crystal  symmetry  case  theory  remark  formation enthalpy [eV]
YScGaN3  P3m1, #156  neutral nitrogen vacancy (next to 3 Sc and 3 Y), 24-site supercell, all Δμ = 0 relative to the elemental phases  DFT-r2SCAN  -  4.6
Sb4SSe3I4  Pm, #6  neutral antimony vacancy (site 2 of 4), 24-site supercell, all Δμ = 0 relative to the elemental phases  vdW-DF-cx  doubtful: it includes the strain energy of another functional's geometry  2.7
AlSb  P1, #1  neutral antimony vacancy (site 5 of 5), 30-atom simulation cell, Sb-rich chemical potentials  MACE-MPA-0 (machine-learned potential)  -  0.9
Ga3AsSb2  I-4m2  neutral Ga vacancy (next to 4 Sb), 30-atom cell, from the pure elements  PET-OMat-S (machine-learned potential)  -  1.8